Computed values

lanthanum disulfide (LaS2) [#62], O_S center (site 2 of 3), 1/32 substitution by r2SCAN+D3(BJ)-ATM → substitutional energy -0.62 eV
intermetallic La3NiSn [#194] by LDA → density of electronic states g(E) within roughly 0.2 eV on either side of the Fermi level 1.148 states/eV per atom
intermetallic YScCu [#129] by HSE06 → calculated bandgap energy 0.00 eV
CdGa2Se2Te2 [#1], F_i (q = 0) center, supercell of 35 atoms by r2SCAN+D3(BJ) → calculated maximum bandgap in the neighbourhood of the Fermi energy 1.725 eV, calculated gap between the highest occupied and lowest unoccupied levels 0.000 eV
InAl2As3 [P1], neutral Al-on-In antisite (site 2 of 2), 24-atom cell, from the pure elements by LDA (remark: doubtful: it includes the strain energy of another functional's geometry) → ΔE_f -0.54 eV
Cs2SrGe2Se4 [C2/m] by revTPSS (remark: doubtful: it includes the strain energy of another functional's geometry) → formation enthalpy -1.07 eV atom⁻¹
AgBa2CuF2Te2 [#115] by r2SCAN+rVV10 → calculated maximum bandgap in the neighbourhood of the Fermi energy 1.747 eV, calculated gap between the highest occupied and lowest unoccupied levels 1.747 eV
intermetallic MgLa2Au3Ga4 [#115] by SOGGA → density of electronic states g(E) within roughly 0.4 eV on either side of the Fermi level 0.520 states/eV per atom
intermetallic BaMgPt2Al [#119] by PET-OMAD-S (machine-learned potential) → G_H 29.86 GPa, isotropic Young's modulus in the Voigt–Reuss–Hill (VRH) scheme 79.72 GPa, C11 115.9 GPa, C12 56.38 GPa, C13 64.68 GPa, C33 122.8 GPa
beta-AuTi3, Ni_Ti center, 1/24 substitution by HSE06 → density of electronic states g(E) within roughly 0.4 eV on either side of the Fermi level 0.583 states/eV per atom
calcium nickel silicide CaNiSi2 [#63], (001) surface, t_film = 7.8 Å by LDA → E_vac − E_F 4.26 eV
potassium tantalum niobium oxide K3TaNb2O9 [#6], V_O (q = 0) center (site 7 of 9), supercell of 30 atoms by HSE06 (remark: doubtful: the moment doesn't fit the electron count, so bands are partly filled on this k-mesh) → calculated maximum bandgap in the neighbourhood of the Fermi energy 2.549 eV, calculated gap between the highest occupied and lowest unoccupied levels 0.000 eV, total spin magnetic moment of the cell 1.5 μ_B, largest on-site spin moment 0.311 μ_B